Computed values

Formula & Case & Theory & ⟨d(Li–As)⟩ (defect Li, 4 neighbors, 64-site cell, 1 k-point) [Å] \\
\hline
zinc-blende gallium monoarsenide & Li$_{Ga}$, charge -2, Td symmetry & PBEsol at r2SCAN's lattice & 2.399 \\